According to r2SCAN, the (10-10) facet of BeAlAsTe in P6<sub>3</sub>mc, #186 has a surface energy per unit area of 0.77 J/m2.
At the r2SCAN level, the (001) facet of Ta<sub>5</sub>Nb<sub>4</sub>Ni<sub>28</sub> in C2/m, #12 (no spin) shows a surface energy per unit area of 2.75 J/m2.
According to r2SCAN+U, the (41-50) surface of RbFeF6 in R-3 has a surface energy per unit area of 0.13 J/m2.
At the r2SCAN level, the (130) facet of Cs<sub>4</sub>Rb<sub>4</sub>Po in I4/m, #87 (remark: perhaps lowered by a distortion) shows a surface energy per unit area of 0.09 J/m2.